At the SCAN level, Hg2BiBr [R3m] shows a density of states within about 0.2 eV of the Fermi level of 0.168 states/eV per atom and a mean Fermi velocity of 3.482 10⁵ m/s.
At the PET-OMat-S (machine-learned potential) level, WPt [P4/nmm] shows a lowest optical phonon at the zone centre (negative if imaginary) of 50.36 cm⁻¹.
According to PBE, Ca₅ZnO₆ [P6̄m2] has a mean electron mass of 0.50 electron masses.
According to WC, YInAl₂N₄ [C2/m] (remark: doubtful) has a hole mass (harmonic mean over directions) of 1.003 m_e.